Calculated properties

cubic Bi2Ru2O7 (space group Fd-3m) (wavelength: 633, thickness: 10) was studied in GGA-PBEsol, where its absolute reflectance anisotropy between polarizations at 633 nm equals 0 points, its spectrally averaged (400–700 nm) volume-normalised absorption of a small nanosphere in water equals 19.3 μm² per μm³, its spectrally averaged (700–1350 nm) volume-normalised absorption of a small nanosphere in water equals 14.74 μm² per μm³ and its average interband ε_2 from 800 to 2500 nm equals 36.3.